Crystal; Symmetry; Method; Result
strontium calcium zinc oxide (SrCa3Zn4O8); Pm; DFT-r2SCAN; "Sr–neighbour distance averaged over the 7 closest atoms 2.543 Å; Ca–neighbour distance averaged over the 7 closest atoms 2.464 Å"
SrCa3Al4O10; P1; DFT-HSE06; Sr–neighbour distance averaged over the 7 closest atoms 2.531 Å